First-principles data

| formula | space group | system | method | remark | log10 of the vacancies per host atom needed to trap half of the Br (100 °C) | log10 of the vacancies per host atom needed to trap half of the Br (400 °C) | log10 of the vacancies per host atom needed to trap half of the Br (800 °C) |
|---|---|---|---|---|---|---|---|
| AlTiN2 | I41/amd | one Br atom captured by the Ti monovacancy | PBEsol on rescaled r²SCAN geometries | not checked against measurements; the small cell strains the interstitial, raising its energy; the lone vacancy reconstructs, with one Al atom moved from its own site to a site of Ti | -32.7 | -18.0 | -11.2 |
| Al3Ru2 | I4/mmm | one Br atom captured by the Al monovacancy, energetically preferred site on the Al sublattice | RPBE on rescaled r²SCAN geometries | not checked against measurements; the small cell strains the interstitial, raising its energy | -76.0 | -42.4 | -26.9 |